Formula; Symmetry; Method; Result
Al3Ru2; P-3m1; PET-OMat-S (machine-learned potential); volume per atom 16 A^3/atom
magnesium carbodiimide (MgCN2); Pnma; DFT-PBEsol; "lowest ω_opt(Γ) (< 0 if imaginary) 108.1 cm-1; average lattice thermal conductivity at 300 K 12.80 W/m·K; orientation-averaged phonon thermal conductivity at 300 K for isotopically pure material 13.14 W/m·K"